crystal	symmetry	system	theory	remark	result
KTlO2	No. 166	-	DFT (PBEsol)	doubtful	mean high-frequency relative permittivity 5.007; isotropically averaged refractive index n(λ → ∞) 2.238
Al2S2Te	No. 109	-	DFT (PBEsol)	-	mean high-frequency relative permittivity 5.976; isotropically averaged refractive index n(λ → ∞) 2.445; birefringence (n_e − n_o) -0.060
Al8P7As	F-43m	-	DFT (PBEsol)	doubtful	mean high-frequency relative permittivity 8.445; orientation-averaged phonon thermal conductivity at room temperature 47.38 W/mK; mean κ_lat of the monoisotopic crystal at room temperature 47.38 W/mK; isotropically averaged refractive index n(λ → ∞) 2.906
Li2GeSe2Te	Imm2	+3% biaxial strain in the (001) plane	DFT (PBEsol)	doubtful	mean high-frequency relative permittivity 7.090; isotropically averaged refractive index n(λ → ∞) 2.663
ordered KBeP0.5As0.5	No. 187	-	DFT (PBEsol)	doubtful	mean high-frequency relative permittivity 6.747; isotropically averaged refractive index n(λ → ∞) 2.597
BaCu2GeS4	No. 152	external pressure of 3 GPa	DFT (PBEsol)	doubtful	mean high-frequency relative permittivity 8.361; isotropically averaged refractive index n(λ → ∞) 2.892
ordered Cd0.375Zn0.625S0.625Se0.375	No. 156	constrained to the Mg3Zn5S5Se3 lattice	DFT (PBEsol)	doubtful	mean high-frequency relative permittivity 6.676; isotropically averaged refractive index n(λ → ∞) 2.584
Ag4LiI5	No. 166	constrained to the Na4LiI5 lattice	DFT (PBEsol)	doubtful	mean high-frequency relative permittivity 6.363; isotropically averaged refractive index n(λ → ∞) 2.522
ordered Pb2Hg0.5Zn0.5Te3	No. 156	-	DFT (PBEsol)	doubtful	mean high-frequency relative permittivity 10.76; isotropically averaged refractive index n(λ → ∞) 3.280
NaGaGeSeS3	P1	-	DFT (PBEsol)	-	mean high-frequency relative permittivity 5.283; isotropically averaged refractive index n(λ → ∞) 2.298
LaYIn2O6	No. 31	-	r²SCAN+D3(BJ)-ATM	-	mean high-frequency relative permittivity 4.357; isotropically averaged refractive index n(λ → ∞) 2.087
MgZn2Se3	Cm	-	DFT (PBEsol)	-	mean high-frequency relative permittivity 6.387; isotropically averaged refractive index n(λ → ∞) 2.527
LuAlSi2O7	C2	-	SG4	-	mean high-frequency relative permittivity 3.283; isotropically averaged refractive index n(λ → ∞) 1.812
MgIn2S4	No. 111	-	r²SCAN+D3(BJ)	-	mean high-frequency relative permittivity 4.964; isotropically averaged refractive index n(λ → ∞) 2.228; birefringence (n_e − n_o) -0.074
MgZnCuInS4	No. 82	-	DFT (PBEsol)	doubtful	mean high-frequency relative permittivity 7.005; isotropically averaged refractive index n(λ → ∞) 2.647
Au2SbAsS4	No. 1	-2% (010) biaxial strain	DFT (PBEsol)	doubtful	mean high-frequency relative permittivity 11.27; isotropically averaged refractive index n(λ → ∞) 3.357